1. orthorhombic GaAl3Cd4Y4 in Imm2: BEEF-vdW (remark: doubtful: it includes the strain energy of another functional's geometry) energy of mixing from YCdAl and YCdGa in the P63/mmc structure -0.336 meV/atom